Simulation summary

According to GGA-PBEsol, ordered Sr0.5Ca0.5Br (space group R-3m, rhombohedral) has a calculated E_gap of 0.0 eV.
According to rSCAN, In2AlGaB2Sb6 (space group P1) has a calculated E_gap of 0.0 eV.
At the DSH+SOC level, TlRb2CsCl4 (space group I4/mmm, tetragonal) shows a calculated E_gap of 5.9 eV.
At the SG4 level, KRb2TeH (space group P4/mmm, tetragonal) shows a calculated E_gap of 2.4 eV.
At the B1WC level, ordered Ga0.5Al0.5N (space group R-3m, rhombohedral) shows a calculated E_gap of 3.3 eV.
According to HSEsol, Ti3TaNi2 (space group Fmm2) has a calculated E_gap of 0.0 eV.
At the PBEsol+SOC level, Hf3VP4 (space group P3m1) shows a calculated E_gap of 0.0 eV.
At the r2SCAN50 level, InAl2BN4 (space group P-42m) shows a calculated E_gap of 6.3 eV.
At the GGA-PBEsol level, La2Br4ICl (space group Amm2, orthorhombic) (at 1 GPa) shows a calculated E_gap of 2.2 eV.
According to HSE12s, IrRuO4 (space group Cmmm, orthorhombic) has a calculated E_gap of 0.0 eV.
According to vdW-DF3-opt1, CdBa4 (space group P-1, triclinic) has a calculated E_gap of 0.0 eV.
According to GGA-PBEsol, Ga2BAlN3Sb (space group Pm, monoclinic) (same cell size and shape as Ga2BAlN3As) has a calculated E_gap of 0.0 eV.